Simulation summary

When Zr2Fe2Sn [P4/mbm] is calculated with r²SCAN, the ρ_calc is 7.61 g cm⁻³, the decomposition energy ΔEd (compound minus competing phases) is 160 meV per atom, the atomisation energy per atom is 5.02 eV per atom and the Fermi-level density of states is 0.54 per eV per atom.
We ran r²SCAN on YCoIn2 [Imma] and found that its ρ_calc is 7.28 g cm⁻³, its decomposition energy ΔEd (compound minus competing phases) is 77 meV per atom, its atomisation energy per atom is 3.78 eV per atom and its Fermi-level density of states is 0.53 per eV per atom.
When MgCr2ZrTe5 [P21/m] is calculated with r2SCAN+rVV10, the ρ_calc is 6.18 g cm⁻³, the decomposition energy ΔEd (compound minus competing phases) is 40 meV per atom, the atomisation energy per atom is 3.81 eV per atom and the Fermi-level density of states is 0.32 per eV per atom.
When Au2RuO6 [P-1] is calculated with r2SCAN+U, the ρ_calc is 6.67 g cm⁻³, the decomposition energy ΔEd (compound minus competing phases) is 183 meV per atom and the Fermi-level density of states is 0.29 per eV per atom.
We ran r²SCAN on FeAl2Ge [P21/c] and found that its ρ_calc is 5.04 g cm⁻³ and its atomisation energy per atom is 4.00 eV per atom.
We ran r2SCAN+rVV10 on Mo2Se5 [C2/m] and found that its ρ_calc is 6.26 g cm⁻³, its decomposition energy ΔEd (compound minus competing phases) is 81 meV per atom, its atomisation energy per atom is 4.21 eV per atom and its Fermi-level density of states is 0.11 per eV per atom.
When SrCoPd [P21/m] is calculated with r²SCAN, the ρ_calc is 6.29 g cm⁻³, the decomposition energy ΔEd (compound minus competing phases) is 60 meV per atom, the atomisation energy per atom is 3.88 eV per atom and the Fermi-level density of states is 0.46 per eV per atom.
We ran r2SCAN+U on CuNi2CrO6 [P1] and found that its ρ_calc is 5.13 g cm⁻³, its decomposition energy ΔEd (compound minus competing phases) is 37 meV per atom and its Fermi-level density of states is 0.09 per eV per atom.